K2CeTa5O15 (space group P4/mbm) by r²SCAN+U => B/G 1.72, longitudinal acoustic velocity 6.65 km s⁻¹, shear-wave speed cs 3.80 km s⁻¹, average sound speed v_avg 4.23 km s⁻¹, Debye temperature (ΘD) 529 K, κph,min 1.4 W/m·K
CaTi₂TeO₈ (space group C2/m) by r2SCAN => B/G 1.49, longitudinal acoustic velocity 6.37 km s⁻¹, shear-wave speed cs 3.79 km s⁻¹, average sound speed v_avg 4.20 km s⁻¹, Debye temperature (ΘD) 544 K, κph,min 1.5 W/m·K
Ba₂MnZn₂As₂O₂ (space group I4/mmm) by r2SCAN => B/G 1.57, longitudinal acoustic velocity 4.53 km s⁻¹, shear-wave speed cs 2.66 km s⁻¹, average sound speed v_avg 2.95 km s⁻¹, Debye temperature (ΘD) 327 K, κph,min 0.76 W/m·K
VMnNiPt (space group Pmmm) by r2SCAN (remark: metallic, and in good metals electrons carry most of the heat) => B/G 1.71, longitudinal acoustic velocity 5.31 km s⁻¹, shear-wave speed cs 3.04 km s⁻¹, average sound speed v_avg 3.38 km s⁻¹, Debye temperature (ΘD) 426 K, κph,min 1.1 W/m·K